Compound  Symmetry  Method  Incompressibility [GPa]
ordered Mg₀.₅Hg₀.₅C₂N₂S₂  I-4, no. 82  DFT-PBEsol  5